DFT results

1. Sr₃PtIn₃Sn₂ (space group P6̄2m, hexagonal): r²SCAN cell volume per atom 28 Å^3/atom
2. Be₂Ag₄SiGeSe₈ (space group Amm2, orthorhombic): r²SCAN heat of formation -0.4 eV atom⁻¹
3. Fe₂Pt (space group P3̄m1, trigonal), at 20 gigapascals: HSE DOS near EF (about ±0.2 eV) 0.385 states/eV per atom, electron spin polarization in an energy window around EF -39.48 %, largest single-site spin moment (m_max) 3.346 μ_B
4. MgGe5O6 (space group P4mm), at 3 GPa: r2SCAN+rVV10 calculated bandgap 0.9 eV
5. V2Pt2Se5Te3 (space group P3m1): HSE12 calculated bandgap 0.0 eV
6. VMn₂Ge (space group P4/mmm, tetragonal), (100) in-plane biaxial strain of +2.4%, no out-of-plane cell relaxation: MACE-MPA-0 (machine-learned potential) E_strain 15.84 meV atom⁻¹, mean biaxial stress (tension positive) 7.970 GPa
7. Rh₈Ge (space group I4/mmm, tetragonal), (110)-plane biaxial strain: -3%: r²SCAN DOS near EF (about ±0.2 eV) 1.327 states/eV per atom, mean biaxial stress (tension positive) -10.16 GPa
8. Pb₆CdS₇ (space group I4/mmm, tetragonal), (001)-plane biaxial strain: -0.5%: r²SCAN lattice constant a 4.180 Å, length of lattice vector c 41.34 Å, mass density 7.264 g/cc, mean nearest-neighbor separation 2.789 Å, minimum distance from Cd to its nearest neighbors 2.620 Å, distance from Cd to its farthest first-shell neighbor 2.956 Å
9. InGaAs₂ (space group Cmmm, orthorhombic): HSE (remark: doubtful: it includes the strain energy of another functional's geometry) heat of formation 0.2 eV atom⁻¹
10. Pb3CdSe4 (space group P4/mmm): r²SCAN cell volume per atom 28 Å^3/atom
11. Zr₅Ni₄Al (space group P4/m, tetragonal), -0.8% [110] uniaxial strain: MACE-MPA-0 (machine-learned potential) E_strain 0.285 meV atom⁻¹, uniaxial stress (tension positive) -0.672 GPa
12. S₂As₂O₉ (space group P2₁/c, monoclinic): HSE12 calculated smallest direct gap 6.532 eV, hole eff. mass (directional harmonic avg.) 2.048 mₑ